When VFeSi [Amm2] is calculated with r2SCAN meta-GGA, the slope of ln(magnetic moment) vs. ln(volume) is 1.86 and the bulk modulus under hydrostatic loading is 179 GPa.